{"compound": "decomposition of adsorbed CHC to adsorbed CH and adsorbed atomic carbon on the Mo(111) surface", "method": "RPBE//rev-vdW-DF2", "remark": "not checked against measurements", "energy change of the surface reaction, each species adsorbed on its own [eV]": 0.44}
{"compound": "RuAl(110) (clean surface)", "system": "surface Ru atom (bonded to 6 Al and 4 Ru, and to N of the adsorbate; 0.2 Å above the adsorbate-free surface's top heavy atom) beside intact adsorbed tBuNH2, surface coverage 1.00 nm⁻²", "method": "PBEsol ΔSCF on r2SCAN+rVV10 geometries", "remark": "its lab check passed, but had no case like this", "Ru 3d5/2 binding energy shift relative to the substrate peak [eV]": 0.19}
{"compound": "amorphous indium zinc oxide with an atomic In:Zn ratio of 1:2", "system": "O atom (bonded to 1 In and 3 Zn at 1.91 to 2.21 Å), quenched, defect-free, sample ID 2", "method": "LAK on r2SCAN geometries", "remark": "such values missed their lab check; a learned potential made the glass", "¹⁷O QCC (C_Q) [MHz]": 4.57}
{"compound": "amorphous InGaZnO4 with 6.9 OH per nm²", "system": "band of the O-H stretch of hydrogen-bonded OH bonded to In and Zn (one mode per cell), 1.2 nm² cell", "method": "r2SCAN+rVV10", "remark": "such values missed their lab check in r2SCAN+rVV10; one small patch, and a learned potential made the glass", "harmonic wavenumber [cm-1]": 3684, "harmonic band position after H → D exchange [cm-1]": 2683}